First-principles data

GGA-PBEsol gives the ordered Hf0.5Ti0.5GeSi(100) surface (C2, No. 5) (t_film = 4.4 Å) a density of states within about 0.2 eV of the Fermi level of 0.652 states/eV per atom. GGA-PBEsol gives Tl3AsSeS2 (Cm, No. 8) a transverse speed of sound in a polycrystal of 1.134 km/s and an elastic Debye temperature of 127.0 K. GGA-PBE gives the BaSi2(110) surface (I41/amd, No. 141) (t_film = 5.0 Å) a mean distance to the nearest neighbour of 2.675 Å, a distance between the film's outermost nuclei of 3.713 Å and a shortest distance between two atoms of 2.310 Å. GGA-PBE gives Ba2LaTaO6 (C2/m, No. 12) a calculated band gap of 3.54 eV. GGA-PBEsol gives the (11-20) surface of GaAlP2 (P3m1) (3.8 Å film) an electron affinity of 3.87 eV. revPBE predicts that hcp Lu has a density of states within about 0.2 eV of the Fermi level of 1.740 states/eV per atom and a mean Fermi velocity of 2.910 10⁵ m/s. GGA-PBEsol predicts that a (111) film of LiAu3 (about 9 Å thick) (remark: doubtful) has a density of states within about 0.2 eV of the Fermi level of 0.300 states/eV per atom. PET-OMat-S (machine-learned potential) gives the (100) surface of gamma''-Ni3Nb (I4/mmm) (3.6 Å film) a surface energy of 2.42 J/m².